Simulation summary

| Crystal | Space group | System | Functional | Remark | Result |
|---|---|---|---|---|---|
| CoRuTa | P6₃/mmc, #194 | - | PET-OMat-S (machine-learned potential) | - | lowest optical phonon at the zone centre (negative if imaginary) 82.25 cm⁻¹ |
| In5AlP4As2 | P3m1 | +2.4% biaxial strain in the (0001) plane | GFN1-xTB (tight binding) | - | lowest optical phonon at the zone centre (negative if imaginary) 24.59 cm⁻¹ |
| PbSnSr₄O₈ | C2/m, #12 | using the Sr₄TiSnO₈ cell parameters | r²SCAN | - | lowest optical phonon at the zone centre (negative if imaginary) -92.83 cm⁻¹; mean electronic relative permittivity 3.844; long-wavelength refractive index (mean over directions) 1.961 |
| HfSiO₄ (hafnium silicate) | Pnc2, #30 | using the SiGeO₄ cell parameters | GGA-PBEsol | doubtful: two programs disagree under PBEsol | lowest optical phonon at the zone centre (negative if imaginary) -74.99 cm⁻¹ |
| AlCuNiTa | F4̄3m, #216 | - | WC | - | lowest optical phonon at the zone centre (negative if imaginary) 143.6 cm⁻¹ |
| ordered TiSi₀.₅Sn₀.₅ | I4̄m2, #119 | - | r²SCAN | - | lowest optical phonon at the zone centre (negative if imaginary) 128.1 cm⁻¹; resistivity from phonons at 300 K (in the basal plane) 47.54 μΩ cm; resistivity from phonons at 300 K (along c) 36.55 μΩ cm; electron-phonon coupling constant λ 0.555; electrons' mean free path at 300 K 3.457 nm |
| ordered CdS₀.₆Se₀.₄ | I4̄m2, #119 | uniaxial strain ε = +2% along [001] | SevenNet-l3i5 (machine-learned potential) | - | lowest optical phonon at the zone centre (negative if imaginary) 35.78 cm⁻¹ |
| MgSiN₂ (magnesium silicon nitride) | Cm, #8 | - | r²SCAN | - | lowest optical phonon at the zone centre (negative if imaginary) 178.6 cm⁻¹; mean electronic relative permittivity 4.240; long-wavelength refractive index (mean over directions) 2.059 |
| TlIr₅ | Cmmm, #65 | - | r²SCAN | - | lowest optical phonon at the zone centre (negative if imaginary) 70.73 cm⁻¹ |
| ordered Rb₀.₅Na₀.₅LiTe | P4mm, #99 | - | PET-OMat-S (machine-learned potential) | - | lowest optical phonon at the zone centre (negative if imaginary) 56.07 cm⁻¹; mean lattice thermal conductivity at 300 K 1.032 W/(m K); lattice thermal conductivity across the c axis at 300 K 1.254 W/(m K); lattice thermal conductivity along the c axis at 300 K 0.589 W/(m K); mean lattice thermal conductivity at 300 K with a single isotope of each element 1.040 W/(m K) |
| CdP2 | Pna21 | +2.4% biaxial strain in the (001) plane, other dimensions held | HSE | - | lowest optical phonon at the zone centre (negative if imaginary) 60.10 cm⁻¹ |
| L12 Ni3Pd | Pm-3m | - | HSE | - | lowest optical phonon at the zone centre (negative if imaginary) 152.7 cm⁻¹ |
| white tin (tin) | - | - | optB88-vdW | - | lowest optical phonon at the zone centre (negative if imaginary) 42.45 cm⁻¹ |
| CsHO | Cmc21 | - | r²SCAN | - | lowest optical phonon at the zone centre (negative if imaginary) 53.72 cm⁻¹; mean electronic relative permittivity 2.769; long-wavelength refractive index (mean over directions) 1.664 |
| ordered BeHg₀.₅Zn₀.₅Se₂ | P3m1, #156 | - | GGA-PBEsol | - | lowest optical phonon at the zone centre (negative if imaginary) 23.26 cm⁻¹ |
| Cd3Mg2SSe4 | R3m | - | GGA-PBEsol | - | lowest optical phonon at the zone centre (negative if imaginary) 26.56 cm⁻¹ |